Task: estimate the DFT (PBEsol) result for isolated Ag(ads) at step B (triangular microfacet) of Al(111).
Answer: adatom energy at the step bottom relative to the terrace -0.767 eV

Task: estimate the RPBE result for a single adatom of Pd at a step of type A (square microfacet) on Rh(111).
Answer: adatom energy at the step bottom relative to the terrace -0.704 eV

Task: estimate the RPBE result for a single Pd adatom at a close-packed step on the Ir(100) surface.
Answer: adatom energy at the step bottom relative to the terrace -0.145 eV

Q: What does r2SCAN+rVV10 give for isolated Sn(ads) at step B (triangular microfacet) of Pt(111) (remark: the slab's magnetism may be an artefact)?
A: The adatom energy at the step bottom relative to the terrace is -0.520 eV.

Q: What does DFT (PBEsol) give for a single adatom of Cu at a step of type A (square microfacet) on Pd(111)?
A: The adatom energy at the step bottom relative to the terrace is -0.796 eV.

Q: What does r2SCAN+rVV10 give for a single adatom of Fe at a step of type A (square microfacet) on Ag(111)?
A: The adatom energy at the step bottom relative to the terrace is -0.646 eV.